With r²SCAN+D3(BJ), we obtain for a sheet of NbSn2PtS8 (space group P2/m) (2L) a cleavage energy of 0.32 J m⁻².
With r²SCAN+SOC, we obtain for the (100) facet of HfNb2Si2 (space group P4/mbm) (film thickness 6.8 Å) an electronic DOS in a window of about ±0.2 eV centered on the Fermi energy of 0.934 states/eV per atom.
Calculations on the C_i× defect in Ti2NbCN2 (space group I4/mmm) (30-site supercell) with r²SCAN yield a maximum change in position of a host atom of 1.109 Å.
Calculations on Sc3Co2Al4 (space group P-6) with LDA (VWN) yield an electronic DOS in a window of about ±0.4 eV centered on the Fermi energy of 0.636 states/eV per atom, a spin polarization near the Fermi level of -4.86 % and a maximum local spin moment of 0.304 μB.
Calculations on the (010) facet of MgZr3Pt2PdAl2 (space group Amm2) (film thickness 6.2 Å) with BEEF-vdW (remark: doubtful) yield an electronic DOS in a window of about ±0.2 eV centered on the Fermi energy of 1.141 states/eV per atom.
Calculations on the Pt_Rh× defect in Rh2Pt (space group I4/mmm) (27-site supercell) with HSEsol yield an electronic DOS in a window of about ±0.4 eV centered on the Fermi energy of 1.064 states/eV per atom.
As measured, AgInSe2 (I-42d) has a formation enthalpy of -241.8 kJ/mol. With MS0, we obtain for AgInSe2 (silver indium diselenide) (space group P2_1) (remark: doubtful: it includes the strain energy of another functional's geometry) a ΔHf of -0.37 eV per atom.
With GGA-PBEsol, we obtain for Y3PdZn3Ge2 (space group P-62m) (remark: without LO-TO splitting) a maximum zone-center phonon frequency (no LO-TO splitting) of 220 cm⁻¹.
With optB88-vdW, we obtain for the Zn_Ag defect in BaCaAg2As2 (space group P-3m1) (5.56% Zn doping) a calculated highest occupied to lowest unoccupied eigenvalue gap of 0.000 eV.
With r²SCAN+D3(BJ), we obtain for the V_Al× defect (site 3 of 3) in Sc3InAl3N7 (space group Cm) (42-site supercell) (remark: doubtful: the moment doesn't fit the electron count, so bands are partly filled on this k-mesh) a net spin magnetic moment per cell of 2.526 μB and a maximum local spin moment of 0.389 μB.
Calculations on the H_i× defect in CdZnIn4O8 (space group R3m) (pure-element reservoirs, 28-atom supercell) with GGA-PBEsol yield an E_f of -0.20 eV.
With MACE-MPA-0 (machine-learned potential), we obtain for Hf3TiS8 (space group R-3m) a B0 of 50 GPa.